First-principles data

free-standing (010) slab of polar orthorhombic (Pca21) HfO₂ with 6 cation layers, polar axis along c, 1 O per surface replaced by 2 Cl each, per 26 Å² cell by LDA on r²SCAN+rVV10 geometries (remark: not checked against measurements) => surface energy (mean of both faces, relative to the crystal and free HCl and H2O at 0 K) 1.08 J/m2, energy relative to the bulk monoclinic (P21/c) phase and free HCl and H2O at 0 K 343.7 meV per cation, energy of the crystal that it was cut from relative to the bulk monoclinic (P21/c) phase 48.6 meV per cation, energy change from the bare film (per O replaced by 2 Cl, taking up HCl and giving off H2O, negative if favorable) -1.730 eV, magnitude of the difference between its faces' vacuum levels 0.00 eV